Simulation summary

Cs2Pb2ICl3Br2 in Fmmm; PBEsol (remark: doubtful: the cell and its end members may not have kept one structure); E_mix (ref. CsPbCl2Br and CsPbI2Br, both P4/mmm): 6.1 meV/atom